Computed values

Calculations on YMoN3 (Ama2, orthorhombic) with DFT-HSE06 yield an atomic volume of 14.5 Å^3/atom.